Computed values

* aniline adsorbed on β-Si3N4(0001) with 6.0 F and 6.0 NH per nm², coverage 0.67 per nm², intact: ωB97M-V//r²SCAN+rVV10 (remark: not checked against measurements) adsorption energy (negative if bound) -0.69 eV
* CH3F adsorbed on bare Ge(100), with buckled dimers (p(2×2)), coverage 0.78 per nm², intact: RPBE-D3//r²SCAN+rVV10 (remark: the same calculation in r2SCAN+rVV10 missed its lab check) adsorption energy (negative if bound) -0.20 eV
* VO(OiPr)3 adsorbed on α-cristobalite SiO2(101) with 4.9 single silanols per nm², molecular adsorption, coverage 0.61 nm⁻²: ωB97M-V//r²SCAN+rVV10 (remark: the same calculation in r2SCAN+rVV10 missed its lab check) adsorption energy (negative if bound) -1.40 eV
* SF6 on Cl-terminated Si0.5Ge0.5(100)-(2×1), with one Cl per dimer atom, molecular adsorption, coverage 0.82 nm⁻²: HSE06-D3//r²SCAN+rVV10 (remark: not checked against measurements; one random arrangement of the alloy) adsorption energy (negative if bound) -0.16 eV
* BHI2(ads) on Mo(110): RPBE//rev-vdW-DF2 (remark: the same calculation in rev-vdW-DF2 missed its lab check; some starts fell apart, so it may be short-lived) adsorption energy E_ads (negative = bound) -0.33 eV, formation energy w.r.t. HI(g) + BH3(g) + H2(g) -1.48 eV
* MoO2Cl2 adsorbed on the fluorinated wurtzite ZnO(10-10) surface with a surface F density of 11.9 nm⁻², molecular adsorption, coverage 0.75 nm⁻²: ωB97M-V//r²SCAN+rVV10 (remark: not checked against measurements; partly dissociated, with a bond stretched by over 18%; the surface is metastable, as it has a lower form; at best metastable, as a reacted form is lower in r2SCAN+rVV10; a bond of the surface opens) adsorption energy (negative if bound) -1.30 eV
* CH3NCH2/NiAl(110) with mixed Al/Ni termination: optB88-vdW//rev-vdW-DF2 (remark: the same calculation in rev-vdW-DF2 missed its lab check) adsorption energy E_ads (negative = bound) -1.18 eV, formation energy w.r.t. CH4(g) + NH3(g) + H2(g) 1.87 eV
* imidazole adsorbed on bare RuO2(110), molecular adsorption, coverage 0.85 nm⁻²: r²SCAN+rVV10 (remark: this method missed its lab check; the slab's magnetism is unchecked; the slab's magnetism is probably much exaggerated) adsorption energy (negative if bound) -2.22 eV
* Si2H6 adsorbed on fluorinated monoclinic HfO2(-111), with 18.3 F per nm², coverage 0.76 per nm², intact: HSE06-D3//r²SCAN+rVV10 (remark: not checked against measurements; the surface is metastable, as it has a lower form) adsorption energy (negative if bound) -0.55 eV
* SiMe3(OMe) adsorbed on bare Si(100), with buckled dimers (p(2×2)), coverage 0.85 per nm², intact: HSE06-D3//r²SCAN+rVV10 (remark: the same calculation in r2SCAN+rVV10 missed its lab check; at best metastable, as a reacted form is lower in r2SCAN+rVV10) adsorption energy (negative if bound) -1.51 eV
* SiMe3Cl adsorbed on bare bixbyite In2O3(111), coverage 0.56 per nm², intact: RPBE-D3//r²SCAN+rVV10 (remark: not checked against measurements; at best metastable, as a reacted form is lower in r2SCAN+rVV10) adsorption energy (negative if bound) -0.83 eV
* SiH4 on OH/H-terminated GaN(10-10), one OH per top Ga and one H per top N, molecular adsorption, coverage 1.01 nm⁻²: rev-vdW-DF2//r²SCAN+rVV10 (remark: not checked against measurements) adsorption energy (negative if bound) -0.26 eV
* N2H4 on Ru(0001) with 9.8 preadsorbed O atoms per nm², 1.02 nm² of surface per periodic cell: RPBE//rev-vdW-DF2 (remark: the same calculation in rev-vdW-DF2 missed its lab check on clean surfaces) adsorption energy E_ads (negative = bound) -0.92 eV, adsorption energy difference from the bare surface (positive if weaker) -0.14 eV
* Ta(NMe2)5 adsorbed on fluorinated monoclinic ZrO2(-111), with 18.0 F per nm², molecular adsorption, coverage 0.75 nm⁻²: r²SCAN+rVV10 (remark: not checked against measurements; the surface is metastable, as it has a lower form; a bond of the surface opens) adsorption energy (negative if bound) -1.70 eV
* atomic F adsorbed on Ru/Si-terminated CsCl-type RuSi(110): RPBE//rev-vdW-DF2 (remark: the same calculation in rev-vdW-DF2 missed its lab check) adsorption energy E_ads (negative = bound) -4.31 eV, formation energy (reference species: HF(g), H2(g)) -0.63 eV
* pyrrole adsorbed on bare Rh(111), molecular adsorption, coverage 1.01 nm⁻²: vdW-DF2 (remark: the same calculation in r2SCAN+rVV10 missed its lab check) adsorption energy (negative if bound) -0.73 eV
* C2H6 on the TiN(111) surface passivated by 1 ML of oxygen in the next nitrogen lattice sites, a third of it O-H groups and the rest bare O, molecular adsorption, coverage 1.08 nm⁻²: rev-vdW-DF2 (remark: not checked against measurements; an idealized termination) adsorption energy (negative if bound) -0.25 eV
* Mo(NtBu)2(NMe2)2 adsorbed on bare Cu(111), molecular adsorption, coverage 0.67 nm⁻²: rev-vdW-DF2 (remark: the same calculation in r2SCAN+rVV10 missed its lab check) adsorption energy (negative if bound) -1.35 eV
* AlMe3 adsorbed on bare tetragonal SrTiO3(001), TiO2-ended, molecular adsorption, coverage 0.83 nm⁻²: ωB97M-V//r²SCAN+rVV10 (remark: not checked against measurements; the real surface's reconstruction is left out; counts from the monomer, though the vapour can be largely dimers; at best metastable, as a reacted form is lower in r2SCAN+rVV10) adsorption energy (negative if bound) -2.53 eV
* SiH4 adsorbed on chlorinated α-Al2O3(0001), with 5.1 terminal Cl and 5.1 bridging OH per nm², coverage 0.73 per nm², intact: r²SCAN+rVV10 (remark: not checked against measurements) adsorption energy (negative if bound) -0.19 eV
* SiH4 adsorbed on bare InP(110), coverage 0.68 per nm², intact: ωB97M-V//r²SCAN+rVV10 (remark: the same calculation in r2SCAN+rVV10 missed its lab check) adsorption energy (negative if bound) -0.40 eV
* CHF3 on the hydroxylated (001) facet of anatase-phase TiO2 carrying 4.7 terminal OH groups per nm², molecular adsorption, coverage 0.78 nm⁻²: RPBE-D3//r²SCAN+rVV10 (remark: not checked against measurements; the real surface's reconstruction is left out) adsorption energy (negative if bound) -0.27 eV
* Si3H8 on a NiSi(010) surface terminated by both Ni and Si atoms (indexed with b < a < c): rev-vdW-DF2 (remark: this method missed its lab check; an adsorbate has partly split; some starts fell apart, so it may be short-lived) adsorption energy E_ads (negative = bound) -1.67 eV, formation energy (reference species: SiH4(g), H2(g)) -1.52 eV
* NH3 adsorbed on the clean ZrN(100) surface, molecular adsorption, coverage 0.73 nm⁻²: RPBE (remark: the same calculation in r2SCAN+rVV10 missed its lab check; the program warned about an electronic state) adsorption energy (negative if bound) -0.51 eV